First-principles data

crystal & space group & case & functional & remark & result \\
\hline
Ta$_{8}$Nb$_{5}$ (100) surface & P$\bar{1}$, #2 & 5.2 Å thick layer & HSE06 hybrid DFT & - & work function 4.02 eV \\
Rb$_{2}$TiBr$_{4}$I$_{2}$ (001) surface & C2/m, #12 & 12.4 Å thick layer & SCAN+rVV10 & - & ionisation energy 6.12 eV \\
La$_{2}$CuGa$_{4}$Al$_{3}$ & C222, #21 & Sn at the Ga position (SnGa) (site 2 of 3), 1/12 substitution & SG4 & doubtful: it includes the strain energy of another functional's geometry & substitutional energy 0.69 eV \\
HfZr$_{4}$C$_{4}$ & I4/m, #87 & - & PET-MAD-S 1.6 (machine-learned potential) & - & shear modulus (VRH average) 130.1 GPa; Young's modulus (Voigt–Reuss–Hill average) 310.0 GPa; elastic modulus C$_{11}$ 352.9 GPa; elastic modulus C$_{12}$ 69.08 GPa; elastic modulus C$_{13}$ 71.00 GPa; elastic modulus C$_{33}$ 380.4 GPa \\
HfSe (100) surface & I4$_{1}$md, #109 & 10.6 Å thick layer & DFT-LDA & - & ionisation energy 4.35 eV \\
Zr$_{2}$MoB$_{6}$ & P6/mmm, #191 & Hf at the Zr position (HfZr), 1/12 substitution & DFT-LDA & - & near-Fermi-level density of states (DOS, window half-width ≈ 0.4 eV) 0.369 states/eV per atom \\
Zr$_{5}$RuFe$_{4}$ (101) surface & P4/mmm, #123 & 12.4 Å thick layer & PET-OMat-S (machine-learned potential) & - & specific surface energy 2.22 J/m² \\
Ca$_{2}$AgCu$_{2}$ (010) surface & C2/c, #15 & 5.6 Å thick layer & DFT (PBEsol) & - & work function 3.13 eV \\
YSc3In2N6 & Pm & - & TASK & - & computed widest gap in the density of states around E$_{F}$ 2.060 eV; computed HOMO-LUMO energy gap ΔE$_{HL}$ 2.060 eV \\
ScGaAl$_{8}$N$_{10}$ & C2/m, #12 & - & PET-OMat-S (machine-learned potential) & - & bulk elastic modulus 243 GPa \\
MnIr$_{2}$Ni$_{6}$ (001) surface & P$\bar{1}$, #2 & 10.8 Å thick layer & DFT-LDA & not the ground state & near-Fermi-level density of states (DOS, window half-width ≈ 0.2 eV) 1.814 states/eV per atom; electron spin polarization in an energy window around E$_{F}$ -7.91 %; largest local spin magnetic moment μ$_{spin}$ 2.607 Bohr magnetons \\
HfSnS$_{3}$Se & Imm2, #44 & - & r²SCAN+SOC & - & computed E$_{g}$^dir 0.491 eV \\
Mg2YAs2 & P-3m1 & - & DFT (PBEsol) & - & bulk elastic modulus 69 GPa \\
Ca$_{2}$Rh & I4/mcm, #140 & - & DFT (PBEsol) & - & near-Fermi-level density of states (DOS, window half-width ≈ 0.2 eV) 0.577 states/eV per atom \\
AgH$_{3}$NBr & P2$_{1}$/m, #11 & Pb at the Ag position (PbAg), 1/8 substitution & r2SCAN meta-GGA & - & substitutional energy 0.46 eV \\
MgCuAgGeO$_{4}$ & I$\bar{4}$, #82 & - & r2SCAN meta-GGA & - & formation energy -1.51 eV atom⁻¹ \\